1. Nb2Mo2CN3 (P2/m): DFT (r2SCAN) enthalpy of formation -0.8 eV per atom
2. TaPt2 (Immm, No. 71): DFT (r2SCAN) lattice parameter a 2.827 angstrom, b lattice parameter 3.928 angstrom, c-axis length 8.531 angstrom